| Crystal | Case | Functional | Remark | Result |
|---|---|---|---|---|
| bare (111) face of copper | reaction [C4H9S]* + TiBr4 → Br* + [C4H9S]TiBr3 at a full inhibitor layer of butanethiol (bound by BuSH → C4H9S* + ½ H2; 6.1 per nm²), supercell area of 1.48 nm² | optB88-vdW//r²SCAN+rVV10 | not checked against measurements; an inhibitor lifts off the surface, over an unknown barrier; includes a rearrangement of the surface; the top may be a constrained point on the way into the layer | transition-state energy relative to the separated reactants 2.52 eV |
| clean amorphous HfO2 | bis(ethylcyclopentadienyl)ruthenium adsorbed on a full inhibitor layer of aniline (bound by aniline → C6H6N* + H*; 1.7 per nm²), supercell area of 1.19 nm² | transition-state theory on HSE06-D3(BJ)//r²SCAN+rVV10 | not checked against measurements; crowded by its periodic images; one patch of a glass that a learned potential made; with estimated vibrations | Arrhenius E_des for intact molecular desorption at 250 °C 1.08 eV; common logarithm of k_des in s⁻¹ for the molecularly adsorbed species leaving intact at 150 °C 5.4; common logarithm of k_des in s⁻¹ for the molecularly adsorbed species leaving intact at 250 °C 7.8; common logarithm of k_des in s⁻¹ for the molecularly adsorbed species leaving intact at 350 °C 9.5 |
| bare TiN(100) surface | tris(methylcyclopentadienyl)yttrium adsorbed on a full inhibitor layer of butanethiol (bound by BuSH → C4H9S* + ½ H2; 5.6 per nm²), less one molecule per cell,, supercell area of 1.78 nm² | r²SCAN+rVV10 | not checked against measurements; its electronic state is in doubt; the reference layer relaxed to a lower form | molecular adsorption energy (negative if bound) -0.66 eV |
| amorphous SiO2 with 4.1 OH/nm² | reaction O-H* + NiCp2 → O-Ni(C5H5)* + CpH (NiCp2 = bis(cyclopentadienyl)nickel), supercell area of 1.45 nm² | HSE06-D3(BJ)//r²SCAN+rVV10 | not checked against measurements; one patch of a glass that a learned potential made; the reference surface relaxed to a lower form; the slab has a lower form | reaction energy with the products still adsorbed, referenced to the separated reactants -0.43 eV; ΔE, separated reactants → separated products 0.28 eV; E(separated products) − E(separated reactants), with the surface annealed 0.05 eV; E_des of the gaseous product 0.71 eV |
| bare (110) face of tungsten | reaction HfCp(NMe2)3 → C11H22HfN3* + H* (by C-H scission; HfCp(NMe2)3 = (cyclopentadienyl)tris(dimethylamido)hafnium) at a full inhibitor layer of aniline (bound by aniline → C6H6N* + ½ H2; 2.7 per nm²), supercell area of 1.48 nm² | r²SCAN+rVV10 | - | interatomic distance between the reacting carbon and hydrogen atoms at the transition state 1.79 Å; interatomic distance between the reacting hydrogen and tungsten atoms at the transition state 2.22 Å; interatomic distance between the reacting carbon and tungsten atoms at the transition state 3.41 Å |
| bare (0001) face of ruthenium | reaction RuO4 → RuO3* + O* at a full inhibitor layer of butanoic acid (bound by nPrCOOH → C4H7O2* + ½ H2; 6.3 per nm²), less one molecule per cell,, supercell area of 1.57 nm² | r²SCAN+rVV10 | not checked against measurements; the inhibitors move aside, over an unknown barrier | reaction energy with the products still adsorbed, referenced to the separated reactants -5.31 eV |
| 2×1 reconstruction of Si(100) with one NH2 and one H coadsorbed on each dimer and NH2 at the same end of every dimer in a row | reaction Si-H* + RuCp2 → Si-Ru(C5H5)* + CpH (RuCp2 = bis(cyclopentadienyl)ruthenium), supercell area of 1.18 nm² | rev-vdW-DF2//r²SCAN+rVV10 | not checked against measurements | reaction energy with the products still adsorbed, referenced to the separated reactants 1.37 eV; ΔE, separated reactants → separated products 1.69 eV; E(separated products) − E(separated reactants), with the surface annealed 1.57 eV; E_des of the gaseous product 0.32 eV |